{"compound": "MgGeSb₂", "space_group": "I4̄2d, #122", "system": "at 300 K", "method": "r2SCAN+rVV10", "upper cut-off frequency enclosing 50% of the integrated spectral thermal conductivity κ(ω) for 100 nm grains [cm-1]": 48, "upper cut-off frequency enclosing 90% of the integrated spectral thermal conductivity κ(ω) for 100 nm grains [cm-1]": 92}
{"compound": "SrLa₂SnO₆ (strontium lanthanum tin oxide)", "space_group": "R3̄, #148", "system": "at 300 K", "method": "DFT-r2SCAN", "upper cut-off frequency enclosing 50% of the integrated spectral thermal conductivity κ(ω) for 100 nm grains [cm-1]": 59, "upper cut-off frequency enclosing 90% of the integrated spectral thermal conductivity κ(ω) for 100 nm grains [cm-1]": 281}
{"compound": "As₂P", "space_group": "C2/m, #12", "system": "at 300 K", "method": "r2SCAN+rVV10", "upper cut-off frequency enclosing 50% of the integrated spectral thermal conductivity κ(ω) for 100 nm grains [cm-1]": 68, "upper cut-off frequency enclosing 90% of the integrated spectral thermal conductivity κ(ω) for 100 nm grains [cm-1]": 136}
{"compound": "K₆InTe₄Cl", "space_group": "P6₃mc, #186", "system": "at 300 K", "method": "r2SCAN+rVV10", "upper cut-off frequency enclosing 50% of the integrated spectral thermal conductivity κ(ω) for 100 nm grains [cm-1]": 22, "upper cut-off frequency enclosing 90% of the integrated spectral thermal conductivity κ(ω) for 100 nm grains [cm-1]": 103}